| compound | symmetry | case | theory | remark | result |
|---|---|---|---|---|---|
| trigonal SnHfS3Te | P3m1, #156 | - | rev-vdW-DF2 | - | formation energy -0.9 eV/atom |
| tetragonal intermetallic Ca3Ag2Sn | P4/mmm, #123 | - | PET-OMat-S (machine-learned potential) | - | formation energy -0.4 eV/atom |
| PbGe3SSe3 | Cm | -0.75% uniaxial strain along [010] | hybrid DFT (HSE06) | - | theoretical smallest direct gap 0.867 eV; energy relative to the unstrained cell 0.259 meV/atom; uniaxial stress, positive in tension -0.429 GPa |
| tetragonal intermetallic YMn2Al2 | I4/mmm, #139 | - | MACE-MPA-0 (machine-learned potential) | not the ground state | elastic constant C11 70.36 GPa; elastic constant C12 70.48 GPa; elastic constant C13 61.17 GPa; elastic constant C33 118.2 GPa; elastic constant C44 59.06 GPa |